Simulation summary

| compound | system | theory | remark | result |
|---|---|---|---|---|
| gas-phase dissociative electron attachment e⁻ + SbH2Ph → SbHPh + H⁻ | - | CCSD(T)//ωB97X-D3(BJ) | not checked against measurements | thermochemical threshold energy at 0 K 1.99 eV |
| bare (111) surface of Cu2O | ordered monolayer of the thiol C11H22S (R-SH → RS* + H*, R = undec-10-enyl, H* on a surface anion) | optB88-vdW on rev-vdW-DF2 geometries | not checked against measurements; a non-stoichiometric surface may be more stable; a small difference, which magnifies errors; at one density or more, the molecules pull a cation off the surface, and may etch it; at one density or more, includes a rearrangement of the surface | reaction energy per added molecule (on going from 3.23 to 4.84 per nm², negative if favourable) -2.8 eV |
| CH3N(CH2)CH2C(CH2)O* dissociation to CH2N(CH2)CH2C(CH2)O* + H* at the (111) surface of copper | - | r²SCAN+rVV10//rev-vdW-DF2 | the same calculation in rev-vdW-DF2 missed its lab check | activation barrier from the adsorbed reactant 1.06 eV |
| non-crystalline InGaZnO4 carrying 6.9 OH per nm² of surface | Cl atom (bonded to Mo) of intact adsorbed MoO2Cl2, adsorbate coverage of 0.86 per nm² | r²SCAN on r²SCAN+rVV10 geometries | one small patch, and a learned potential made the glass; the surface is metastable, as it has a lower form; partly dissociated, with a bond stretched by over 18%; at best metastable, as a reacted form is lower; a bond of the surface opens | Bader charge of Cl (ground state) -0.56 e; Bader charge of Cl (with the core hole, counting its charge) 0.09 e; adsorbate's gain of Bader electrons with the core hole (which overstates the charge transfer) 0.29 |